* BaGa2Te4 (space group I422): r2SCAN formation energy -0.9 eV per atom
* Pt$_4$BaSe$_6$ (space group No. 12): r2SCAN formation energy -0.8 eV per atom
* Ag$_{17}$Te$_2$ (space group No. 2): r²SCAN+rVV10 formation energy 0.0 eV per atom
* NbSb (space group No. 63): r2SCAN formation energy -0.1 eV per atom